Q: What does EDIP (force field) give for 3C-SiC [F-43m] (under biaxial strain of +3% in the (111) plane, other dimensions fixed)?
A: The strain-induced change in total energy is 32.47 meV/atom and the average in-plane stress (tensile positive) is 16.12 GPa.

Task: estimate the CHGNet 0.3.0 (machine-learned potential) result for β-MoGe<sub>2</sub> [I4/mmm] (-0.5% (001) biaxial strain).
Answer: strain-induced change in total energy 0.487 meV/atom and average in-plane stress (tensile positive) -0.946 GPa

Task: estimate the GFN1-xTB (tight binding) result for RuO<sub>2</sub> [P4<sub>2</sub>/mnm] (-1.2% (001) biaxial strain).
Answer: strain-induced change in total energy 2.204 meV/atom and average in-plane stress (tensile positive) -3.713 GPa

Q: What does PET-OMAD-S (machine-learned potential) give for Zr3WRu2Si3 [Amm2] (+3% biaxial strain in the (001) plane, other dimensions held)?
A: The strain-induced change in total energy is 34.85 meV/atom and the average in-plane stress (tensile positive) is 11.02 GPa.

Task: estimate the DFT (PBEsol) result for rhombohedral Sb [R-3m] (+1.5% uniaxial strain along [0001], other dimensions held).
Answer: strain-induced change in total energy 0.464 meV/atom and axial stress under uniaxial loading (tensile positive) 0.743 GPa

Task: estimate the DFT (PBE) result for SnS2 [Fd-3m] (-0.5% biaxial strain in the (001) plane).
Answer: strain-induced change in total energy 0.254 meV/atom and average in-plane stress (tensile positive) -0.326 GPa

Q: What does Stillinger-Weber (force field) give for CdZnS<sub>2</sub> [P3m1] (-1% (11-20) biaxial strain)?
A: The strain-induced change in total energy is 2.121 meV/atom and the average in-plane stress (tensile positive) is -1.562 GPa.

Q: What does Stillinger-Weber (force field) give for Hg<sub>6</sub>ZnSeTe<sub>6</sub> [R3m] (under biaxial strain of +2% in the (0001) plane, other dimensions fixed)?
A: The strain-induced change in total energy is 8.243 meV/atom and the average in-plane stress (tensile positive) is 1.980 GPa.

Q: What does SevenNet-0 (machine-learned potential) give for CrTiZrN<sub>3</sub> [Imm2] (-2% (001) biaxial strain)?
A: The strain-induced change in total energy is 8.968 meV/atom and the average in-plane stress (tensile positive) is -6.668 GPa.

Task: estimate the MACE-MPA-0 (machine-learned potential) result for CoZnTe<sub>2</sub> [P3m1] (+0.75% (11-20) biaxial strain).
Answer: strain-induced change in total energy 0.638 meV/atom and average in-plane stress (tensile positive) 0.512 GPa

Q: What does MACE-MPA-0 (machine-learned potential) give for Ta<sub>2</sub>CN [P3m1] (-2% (0001) biaxial strain)?
A: The strain-induced change in total energy is 7.839 meV/atom and the average in-plane stress (tensile positive) is -5.053 GPa.

Task: estimate the PET-MAD-S 1.6 (machine-learned potential) result for TaSbO<sub>5</sub> [P2/m] (-1.2% (001) biaxial strain).
Answer: strain-induced change in total energy 5.642 meV/atom and average in-plane stress (tensile positive) -6.126 GPa